{"formula": "Ba1 Ni1 O5 Tm2", "sg": "Pnma, #62", "xc": "r2SCAN+U", "formation energy [eV per atom]": -3.22}
{"formula": "Cu3 Sr2 Zn1", "sg": "Fmmm, #69", "xc": "r2SCAN", "formation energy [eV per atom]": -0.08}
{"formula": "Cu2PtO4", "sg": "C2/m", "xc": "r2SCAN", "formation energy [eV per atom]": -0.60}
{"formula": "Ba3 Bi1 Sn4", "sg": "I4/mcm, #140", "xc": "r2SCAN", "formation energy [eV per atom]": -0.77}
{"formula": "Ba4 Mo2 Na2 O11", "sg": "Amm2, #38", "xc": "r2SCAN", "formation energy [eV per atom]": -2.67}
{"formula": "Au2 Ca1 Ge1 Sn1", "sg": "P4/nmm, #129", "xc": "r2SCAN", "formation energy [eV per atom]": -0.48}
{"formula": "Br8 Ce3 Cs2", "sg": "P-1, #2", "xc": "r2SCAN+U", "formation energy [eV per atom]": -2.03}
{"formula": "Ba1 Ge4 Pd6", "sg": "P-6m2, #187", "xc": "r2SCAN", "formation energy [eV per atom]": -0.58}